DFT results

* complex of one oxygen vacancy and 2 fluorine atoms near the a-HfO₂/a-InGa₃Zn₂O₈ interface, in the amorphous InGa₃Zn₂O₈, 6.3 Å away from interface 1: DFT-HSE06 (remark: one site in one model; not checked against measurements) binding energy (positive if bound) relative to 2 separate atoms of interstitial F 5.4 Å into the amorphous InGa₃Zn₂O₈, Fermi level at the CBM of amorphous InGa₃Zn₂O₈ 1.91 eV